With DFT (r2SCAN), we obtain for orthorhombic CrISe [No. 59] (remark: the magnetic order is undecided) a total magnetic moment per atom of 1.0 μB per atom.